Calculated properties

Compound & Symmetry & System & Functional & Remark & E$_{form}$ [eV] \\
\hline
Ni4 Sb3 Sn1 Sr2 & #115 & neutral Sn-on-Sr antisite defect (Sn$_{\mathrm{Sr}}$), 30-atom cell, chemical potentials of the pure elements & DFT (r2SCAN) & - & 2.9 \\
As3 Au1 La2 Rh4 & #115 & neutral Rh vacancy (V$_{\mathrm{Rh}}$) (site 3 of 3), 30-atom cell, chemical potentials of the pure elements & PET-MAD-S 1.6 (machine-learned potential) & - & -0.2 \\
Mn1 O4 Ti1 & #66 & neutral H in an interstitial position (H$_{\mathrm{i}}$), 36-atom cell, chemical potentials of the pure elements & r²SCAN+rVV10 & doubtful: it includes the strain energy of another functional's geometry & 1.8 \\
Al8 As1 P6 Sb1 & #38 & neutral Al vacancy (V$_{\mathrm{Al}}$) (next to 4 P), 32-atom cell, chemical potentials of the pure elements & PET-OMat-S+D3(BJ) (machine-learned potential) & - & 5.0 \\
FrRb3Se2 & P-4m2 & neutral Fr vacancy, 24-atom cell, from the pure elements & DFT-LDA & doubtful: it includes the strain energy of another functional's geometry & 2.7 \\
Ca2 Ni2 Zn1 & #71 & neutral Ca-on-Zn antisite defect (Ca$_{\mathrm{Zn}}$), 40-atom cell, chemical potentials of the pure elements & hybrid DFT (HSE06) & doubtful: it includes the strain energy of another functional's geometry & 1.7 \\
Ca2Pd3Au & R-3m & neutral Au-on-Pd antisite, 24-atom cell, from the pure elements & hybrid DFT (HSE06) & doubtful: it includes the strain energy of another functional's geometry & 0.2 \\
CrAlSe3 & Cmc21 & neutral Se-on-Al antisite, 30-atom cell, from the pure elements & rVV10 & - & 3.4 \\
As2 O6 Ra1 & #162 & neutral O vacancy (V$_{\mathrm{O}}$), 27-atom cell, chemical potentials of the pure elements & DFT (PBEsol) & - & 3.8 \\
TaW8Mo3 & C2/m & neutral Ta-on-Mo antisite (next to 2 Mo and 6 W), 36-atom cell, from the pure elements & DFT (PBEsol) & - & -0.4 \\
In3 N6 Sc2 Y1 & #25 & neutral In vacancy (V$_{\mathrm{In}}$) (site 3 of 3), 24-atom cell, chemical potentials of the pure elements & DFT (PBEsol) & doubtful & 4.2 \\
As2 Bi1 Se1 Y4 & #10 & neutral Y vacancy (V$_{\mathrm{Y}}$) (next to 3 As, 2 Bi and 1 Se), 32-atom cell, chemical potentials of the pure elements & PET-OMat-S (machine-learned potential) & - & 3.1 \\
PtAgCu6 & P4/mmm & neutral Pt-on-Ag antisite, 32-atom cell, from the pure elements & DFT (r2SCAN) & - & -1.1 \\
lanthanum cobaltite (LaCoO$_3$) & #167 & neutral O vacancy (V$_{\mathrm{O}}$), 40-atom cell, chemical potentials of the pure elements & DFT (r2SCAN) & doubtful: the cells may be in different spin or electronic states, so their differences needn't come from the stated change & 3.8 \\
Cd1 Cu4 Yb1 & #216 & neutral Cd-on-Yb antisite defect (Cd$_{\mathrm{Yb}}$), 24-atom cell, chemical potentials of the pure elements & MS2 & doubtful: it includes the strain energy of another functional's geometry & 1.6 \\
Ca4 Mg1 Sn3 & #15 & neutral Mg vacancy (V$_{\mathrm{Mg}}$), 32-atom cell, chemical potentials of the pure elements & hybrid DFT (HSE06) & doubtful: it includes the strain energy of another functional's geometry & 2.0 \\
Cu1 Pd1 Sn4 & #69 & neutral Cu-on-Sn antisite defect (Cu$_{\mathrm{Sn}}$), 24-atom cell, chemical potentials of the pure elements & hybrid DFT (HSE06) & doubtful: it includes the strain energy of another functional's geometry & 0.1 \\
Mg1 Se1 Te3 Zn3 & #8 & neutral Zn vacancy (V$_{\mathrm{Zn}}$) (next to 4 Te), 32-atom cell, chemical potentials of the pure elements & BLYP & doubtful: it includes the strain energy of another functional's geometry & 2.1 \\
O1 Pu1 & #166 & neutral Pu vacancy (V$_{\mathrm{Pu}}$), Pu-rich environment, 28 atoms per supercell & PET-OMat-S (machine-learned potential) & doubtful & 0.8 \\
Sc3Zr5N8 & R-3m & neutral Zr vacancy (site 2 of 3), 32-atom cell, from the pure elements & hybrid DFT (HSE06) & doubtful: it includes the strain energy of another functional's geometry & 3.8 \\
Al1 In3 N7 Sc3 & #160 & neutral Al-on-Sc antisite defect (Al$_{\mathrm{Sc}}$) (site 3 of 3), 42-atom cell, chemical potentials of the pure elements & DFT (r2SCAN) & - & 2.1 \\
Bi1 Ge1 Na1 Te3 & #156 & neutral interstitial Ge (Ge$_{\mathrm{i}}$), 24-atom cell, chemical potentials of the pure elements & PET-OMat-S (machine-learned potential) & - & 2.0 \\
Hf3TiS4Se4 & P-3m1 & neutral O interstitial, 36-atom cell, from the pure elements & DFT (r2SCAN) & doubtful: it includes the strain energy of another functional's geometry & -1.4 \\
FePd3 & P63/mmc & neutral Fe-on-Pd antisite, 24-atom cell, Fe-rich & DFT (r2SCAN) & - & 0.0 \\
Mo1 N6 Ta2 W3 & #156 & neutral N vacancy (V$_{\mathrm{N}}$) (next to 3 Mo and 1 W), 48-atom cell, chemical potentials of the pure elements & DFT (r2SCAN) & - & 0.9 \\
As1 Mn1 O1 Rh1 & #129 & neutral N in an interstitial position (N$_{\mathrm{i}}$), 32-atom cell, chemical potentials of the pure elements & hybrid DFT (HSE06) & doubtful: it includes the strain energy of another functional's geometry & 3.9 \\
Al8 Sc1 V4 & #139 & neutral vanadium vacancy (Vac$_{\mathrm{V}}$), 26-atom cell, chemical potentials of the pure elements & DFT (PBEsol) & - & 1.9 \\
Co2 Ir2 Ti1 Zn2 Zr1 & #115 & neutral Ir vacancy (V$_{\mathrm{Ir}}$), 32-atom cell, chemical potentials of the pure elements & DFT (r2SCAN) & - & 2.2 \\
silicon (Si) & #12 & neutral O in an interstitial position (O$_{\mathrm{i}}$), 54-atom cell, chemical potentials of the pure elements & optB88-vdW & doubtful: it includes the strain energy of another functional's geometry & -3.4 \\
Bi1 In2 Sb1 Te6 & - & neutral Te vacancy (V$_{\mathrm{Te}}$) (site 5 of 6) in a sheet, 20-atom cell, chemical potentials of the pure elements & DFT (PBEsol) & - & 1.1 \\
O4 S3 Y4 & #38 & neutral Y vacancy (V$_{\mathrm{Y}}$) (site 3 of 3), 33-atom cell, chemical potentials of the pure elements & BEEF-vdW & doubtful: it includes the strain energy of another functional's geometry & 10.8 \\
Ag4 Zn3 & #65 & neutral Zn vacancy (V$_{\mathrm{Zn}}$), Zn-rich environment, 28 atoms per supercell & DFT (r2SCAN) & doubtful & 0.5 \\